rev-vdW-DF2 on r²SCAN+rVV10 geometries run on As2Se3 (amorphous), reaction Se-Se + HCl → Se-Cl + H-Se of one molecule with one Se-Se bond, averaged over 2 representative bonds (remark: barely checked against measurements; a learned potential made the glass; probably about 0.2 eV too low, to judge by coupled cluster on molecules; many such bonds gave no path; at some sites a higher saddle may lie on the way) finished: ETS (vs. free gas + empty glass) = 0.96 eV, Ea (from the molecule's lowest state next to the bond) = 1.22 eV
PBE0-D3(BJ) on r²SCAN+rVV10 geometries run on amorphous La2Hf2O7, reaction Hf-O + NH3 → Hf-NH2 + H-O of one molecule with one Hf-O bond, at one 2.02 Å bond picked as typical, with the attacked Hf bonded to 6 O, and the leaving O to 2 Hf and 1 La at angles of 104° and 138° to the bond (remark: barely checked against measurements; a learned potential made the glass; other bonds change too; probably about 0.2 eV too low, to judge by coupled cluster on molecules; the search is unsure in glasses with a metal; the attacked bond doesn't fully break) finished: ETS (vs. free gas + empty glass) = 2.15 eV
r²SCAN+rVV10 run on amorphous MgAl2O4, reaction Mg-O + HF → Mg-F + H-O of one molecule with one Mg-O bond, at one 2.01 Å bond picked for a low transition state, with the attacked Mg bonded to 5 O, and the leaving O to 2 Al and 1 Mg at angles of 98° and 151° to the bond (remark: barely checked against measurements; a learned potential made the glass; probably about 0.2 eV too low, to judge by coupled cluster on molecules; the search is unsure in glasses with a metal; the attacked bond doesn't fully break) finished: ETS (vs. free gas + empty glass) = -0.50 eV
r²SCAN on r²SCAN+rVV10 geometries run on Hf2Si2O5N2 (amorphous), reaction Si-N + H2 → Si-H + H-N of one molecule with one Si-N bond, at one 1.68 Å bond picked for a low transition state, with the attacked Si bonded to 2 O and 2 N, and the leaving N to 2 Si and 1 Hf at angles of 121° and 128° to the bond (remark: barely checked against measurements; a learned potential made the glass; other bonds change too; probably about 0.2 eV too low, to judge by coupled cluster on molecules; the search is unsure in glasses with a metal; the attacked bond doesn't fully break) finished: ETS (vs. free gas + empty glass) = 1.54 eV
rev-vdW-DF2 on r²SCAN+rVV10 geometries run on CaMgSi2O6 (amorphous), reaction Si-O + NH3 → Si-NH2 + H-O of one molecule with one Si-O bond, local geometry of one site picked for a low-energy final state: 1.65 Å bond from the attacked Si (4 O ligands) to the leaving O (bound to 1 Si and 2 Mg, angles to the bond 113° and 125°) (remark: barely checked against measurements; a learned potential made the glass; probably about 0.2 eV too low, to judge by coupled cluster on molecules; the search is unsure in glasses with a metal) finished: ETS (vs. free gas + empty glass) = 2.18 eV
PBE0-D3(BJ) on r²SCAN+rVV10 geometries run on amorphous GeSe2, reaction Se-Se + H2 → Se-H + H-Se of one molecule with one Se-Se bond, at one 2.35 Å bond picked as typical, with the attacked Se bonded to 1 Se and 1 Ge, and the leaving Se to 1 Se and 1 Ge at an angle of 94° to the bond (remark: barely checked against measurements; a learned potential made the glass; other bonds change too; probably about 0.2 eV too low, to judge by coupled cluster on molecules) finished: ETS (vs. free gas + empty glass) = 1.77 eV, Ea (from the molecule's lowest state next to the bond) = 1.94 eV
r²SCAN on r²SCAN+rVV10 geometries run on BSG dielectric containing four boron atoms per 15 silicon atoms (represented by Si30B8O72), reaction B-O + H2 → B-H + H-O of one molecule with one B-O bond, for one 1.37 Å B–O bond chosen for a low-energy transition state, attacked B bonded to 3 O, leaving O bonded to 1 B and 1 Si with a bond angle of 124° (remark: barely checked against measurements; the glass is a bond-switching model; probably about 0.2 eV too low, to judge by coupled cluster on molecules) finished: ETS (vs. free gas + empty glass) = 1.87 eV, Ea (from the molecule's lowest state next to the bond) = 1.86 eV